First-principles data

r2SCAN with HSE06's opening gives SiO2(amorphous)/HfO2(largely crystalline) with a layer of 75% Li–25% V mixed oxide (remark: a learned potential made the glass) a theoretical slab energy gap (Ec − Ev) of 3.467 eV.
r2SCAN predicts that V3Sn on Ga2AsSb(001) has a specific interfacial energy of 0.61 J/m^2.
r2SCAN with hybrid band edges gives the a-In0.8Ga0.2O1.5–InP interface (remark: a learned potential made the glass; this method failed its lab check) a conduction band discontinuity (barrier for electrons) of -1.061 eV and a valence band discontinuity (barrier for holes) of 2.53 eV.
r2SCAN+rVV10 with HSE06 band edges gives hexagonal Ba4Ta2O9(0001) covered by hexagonal C(0001) (remark: this method failed a lab check: a barrier's change between two metals on one substrate) a Schottky barrier Φn of 4.75 eV and a Schottky barrier Φp of 0.85 eV.